DFT results

formula, space group, method, average volume per atom [A^3/atom]
Cs3NaSn2Zn2, Pm, r2SCAN, 40.5